{"compound": "KLaRu2O6", "space_group": "I-42m, no. 121", "system": "+1.5% biaxial strain in the (001) plane, other dimensions held", "method": "LAK", "electronic DOS in a window of about ±0.2 eV centered on the Fermi energy [states/eV per atom]": 0.308, "spin polarisation in the vicinity of the Fermi level [%]": -85.52, "largest atomic spin magnetic moment [Bohr magnetons]": 1.436}
{"compound": "Hf2SSe2Te", "space_group": "Cm, no. 8", "method": "DFT-LDA", "remark": "doubtful: it includes the strain energy of another functional's geometry", "E_form [eV/atom]": -1.28}
{"compound": "MoSSe", "space_group": "Cm, no. 8", "system": "+0.5% biaxial strain in the (100) plane", "method": "vdW-DF2", "effective mass of electrons [m₀]": 0.74}
{"compound": "MgPb", "space_group": "R-3m, no. 166", "system": "on the lattice of InPb", "method": "GGA-PBEsol", "K_0 [GPa]": 26}